Computed values

## HfZrSnO₆ in P3m1, under 7.5 GPa
HSE06@PBE results
computed smallest direct gap: 4.858 eV

## SrSc₂TiO₆ in R3
GW (G₀W₀@PBE) results
computed smallest direct gap: 5.445 eV

## SnSi₉ in I4̄m2
HSE06 results
computed smallest direct gap: 0.827 eV

## Al2AsSb in P3m1, +1% biaxial strain in the (0001) plane
HSE06@PBE results
computed smallest direct gap: 0.844 eV